Calculated properties

## A-type samarium(III) oxide
r²SCAN shifted to the HSE06 gap results
real part of the refractive index at 589 nm with the electric field perpendicular to c: 2.06
refractive index for 589 nm light polarised parallel to the c-axis: 2.02

## Rb2CeSnS4 in P2/m
r²SCAN+rVV10 shifted to the HSE06 gap results
RI at 589 nm (along a): 1.67
n(589 nm, E ⊥ ab): 2.41
n (E ∥ b, λ = 589 nm): 2.42

## CuCoSnS4 in Imma
r²SCAN shifted to the HSE06 gap results
RI at 589 nm (along a): 3.87
n (E ∥ b, λ = 589 nm): 4.07
refractive index for 589 nm light polarised parallel to the c-axis: 4.26

## TlCu2TaS4 in Ama2
r²SCAN shifted to the HSE06 gap results
RI at 589 nm (along a): 2.64
n (E ∥ b, λ = 589 nm): 2.65
refractive index for 589 nm light polarised parallel to the c-axis: 2.76

## europium aluminum borate in C2
r²SCAN shifted to the HSE06 gap results
refractive index (589 nm, 48° from c): 1.70
n (E ∥ b, λ = 589 nm): 1.84
refractive index at 589 nm for light polarized at 24° to a: 1.86

## Cs6Br3ClF2 in C2/m
r²SCAN+rVV10 shifted to the HSE06 gap results
RI at 589 nm (along a): 1.63
n (E ∥ b, λ = 589 nm): 1.63
n(589 nm, E ⊥ ab): 1.65

## SrCd3Cl8 in R-3m
r²SCAN+rVV10 shifted to the HSE06 gap results
real part of the refractive index at 589 nm with the electric field perpendicular to c: 1.84
refractive index for 589 nm light polarised parallel to the c-axis: 1.80

## NaLiPdF6 in P4_2nm
r²SCAN shifted to the HSE06 gap results
real part of the refractive index at 589 nm with the electric field perpendicular to c: 1.65
refractive index for 589 nm light polarised parallel to the c-axis: 1.71